Simulation summary

PBEsol run on ScTaCoSi2 [C2/m, No. 12], at 8 GPa finished: volume = 13.9 Å³/atom
PBEsol run on Cs2SiAsP [Ima2, No. 46] finished: hole mass (harmonic mean over directions) = 0.676 m_e
r²SCAN run on Pd9AgBi2 [P4/mmm, No. 123], at 2 GPa finished: volume = 16.4 Å³/atom
OFR2 run on YLuCr2O8 [I-4m2, No. 119], no spin (remark: doubtful: it includes the strain energy of another functional's geometry) finished: energy relative to the ferromagnetic start = 255.1 meV per Cr atom
r²SCAN run on TiVGe2 [Pmm2, No. 25], +3% biaxial strain in the (100) plane finished: density of states within about 0.2 eV of the Fermi level = 0.623 states/eV per atom, mean Fermi velocity = 4.265 10⁵ m/s, energy relative to the unstrained cell = 18.67 meV/atom, mean in-plane stress, positive in tension = 7.261 GPa
HSE06 run on Li5HCl4 [I4/mmm, No. 139], +1% uniaxial strain along [110] finished: lattice constant a = 3.544 Å, lattice constant c = 24.89 Å, density = 1.886 g/cm³, mean distance to the nearest neighbour = 2.300 Å, shortest distance from H to its first shell of neighbours = 2.048 Å, longest distance from H to its first shell of neighbours = 2.048 Å
r²SCAN run on Ni3GeS4 [Pmm2] finished: lattice constant a = 3.596 Å, lattice constant b = 7.166 Å, lattice constant c = 5.157 Å, density = 4.710 g/cm³, mean distance to the nearest neighbour = 2.180 Å
mBEEF run on Pd9Ni2Au [P4/mmm, No. 123], at 6 GPa finished: density of states within about 0.4 eV of the Fermi level = 1.056 states/eV per atom, spin polarisation near the Fermi level = -42.35 %, largest spin moment on one atom = 1.072 μB
LDA run on MgGe2O5 [Cmcm, No. 63] finished: hole mass (harmonic mean over directions) = 2.157 m_e
r²SCAN+rVV10 run on ordered VSe1.5Te0.5 [R3m, No. 160] finished: bulk modulus = 42 GPa
PBEsol run on Zr2N [I4_1/amd, No. 141] finished: density of states within about 0.2 eV of the Fermi level = 0.408 states/eV per atom
PBEsol run on BaZrSn2O7 [C2, No. 5] (remark: doubtful: two programs disagree under PBEsol) finished: hole mass (harmonic mean over directions) = 2.611 m_e
r²SCAN run on Sr4Ga6O12S [I-43m] finished: onset of strong absorption (10 per μm) = 4.641 eV, reflectance at 589 nm = 7.708 %, refractive index at 589 nm = 1.769, extinction coefficient at 589 nm = 0.000, refractive index at 193 nm = 1.750, extinction coefficient at 193 nm = 0.439
PBEsol run on CdGeO3 [R-3c] finished: lowest optical phonon at the zone centre (negative if imaginary) = 57.70 cm⁻¹
LDA run on VMo3SSe7 [Pm, No. 6] (remark: doubtful: it includes the strain energy of another functional's geometry) finished: formation energy = -0.75 eV/atom
PBEsol run on B19 TiPt [Pmma], -1% biaxial strain in the (100) plane finished: density of states within about 0.2 eV of the Fermi level = 0.947 states/eV per atom, mean Fermi velocity = 3.574 10⁵ m/s, energy relative to the unstrained cell = 3.929 meV/atom, mean in-plane stress, positive in tension = -3.971 GPa